DFT results

Within r2SCAN meta-GGA, the Th3Ni8Ge8 (001) surface [I4/mmm] (without spin polarization) is found to have a vacuum work function of 4.69 eV. the Y5Rh4 (120) surface [Pnma] was studied in r2SCAN meta-GGA, where its vacuum work function equals 3.17 eV. Within DFT (PBEsol), the CuSb (11-22) surface [P63/mmc] is found to have a vacuum work function of 4.48 eV. Within r2SCAN meta-GGA, the (001) surface of CsRh3O6 [C2/m] is found to have a vacuum work function of 2.63 eV. The (100) surface of Sc2AsP [I41/amd] was studied in r2SCAN meta-GGA, where its vacuum work function equals 4.32 eV. the Ba3AgPb3 (10-1) surface [C2/m] was studied in r2SCAN meta-GGA, where its vacuum work function equals 2.64 eV. Within r2SCAN meta-GGA, the (011) surface of TcP [Pnma] is found to have a vacuum work function of 5.09 eV. the ScFeCo (121) surface [Imma] was studied in r2SCAN meta-GGA, where its vacuum work function equals 3.83 eV. Within r2SCAN meta-GGA, the Ni2Ge (0001) surface [P63/mmc] (without spin polarization) is found to have a vacuum work function of 4.44 eV. The (001) surface of CoSb2 [P21212] (no spin) was studied in r2SCAN meta-GGA, where its vacuum work function equals 4.50 eV. the TiNb2B4 (141) surface [Immm] was studied in r2SCAN meta-GGA, where its vacuum work function equals 3.75 eV. Within r2SCAN meta-GGA, the RhIrSb (100) surface [Pnma] is found to have a vacuum work function of 4.55 eV.